DFT results

With DFT (PBEsol), we obtain for Ga2InSb3 (I-4m2) ((100) in-plane biaxial strain of +2.4%, no out-of-plane cell relaxation) a strain-induced change in total energy of 11.54 meV atom⁻¹ and a ⟨σ∥⟩ (tension positive) of 2.487 GPa.

With DFT (PBE), we obtain for TaTiSi4 (F222) (-4.5% (001) biaxial strain) a density of states N(E) averaged over approximately EF ± 0.2 eV of 0.312 states/eV per atom, a strain-induced change in total energy of 74.40 meV atom⁻¹ and a ⟨σ∥⟩ (tension positive) of -19.83 GPa.

Calculations on Ti2ZrN3 (C2/m) (-2.4% (010) biaxial strain) with DFT (r2SCAN) yield a density of states N(E) averaged over approximately EF ± 0.4 eV of 0.366 states/eV per atom, a strain-induced change in total energy of 22.11 meV atom⁻¹ and a ⟨σ∥⟩ (tension positive) of -14.34 GPa.

Calculations on Ca2MgH4Bi2O10 (P-1) with DFT (PBEsol) yield an electron effective mass of 0.51 m_0.

Calculations on Sc3Al2InN6 (P31m) with DFT (PBEsol) yield a B0 of 151 GPa.

Calculations on hafnium(IV) silicate (F-43m) (-0.75% (001) biaxial strain) with PET-MAD-S 1.6 (machine-learned potential) yield a strain-induced change in total energy of 0.531 meV atom⁻¹ and a ⟨σ∥⟩ (tension positive) of -0.505 GPa.

With rigid-ion Morse (force field), we obtain for GeSi2O6 (C2) (+1% biaxial strain in the (001) plane) a volume per atom of 14.0 Å³/atom.

In experiments on CoF3 (R-3c), the ordered moment is 4.4 μB (for Co, 4.2 K). With DFT (PBE), we obtain for CoF3 (R-3c) a density of states N(E) averaged over approximately EF ± 0.4 eV of 0.893 states/eV per atom, a degree of spin polarisation around EF of -55.70 % and a maximum local spin moment of 2.321 μ_B.